| compound | space group | functional | result |
|---|---|---|---|
| L12 MnNi₃ | Pm3̄m, #221 | r2SCAN | density ρ 8.59 g cm⁻³; energy above the convex hull of competing phases -33 meV per atom; cohesion energy 4.48 eV/atom; DOS at EF 0.44 per eV per atom |
| Ag2 As1 O4 Rb1 | I4̄2m, #121 | r2SCAN | mean atomic volume 15.9 Å^3/atom |